{"compound": "MnAu₄", "space_group": "I4/m", "experiment": "ordered moment 4.15 μB (for Mn, ordered alloy)", "method": "r2SCAN meta-GGA", "density of states within about 0.2 eV of the Fermi level [states/eV per atom]": 0.283, "spin polarisation near the Fermi level [%]": -5.26, "largest spin moment on one atom [μB]": 4.168}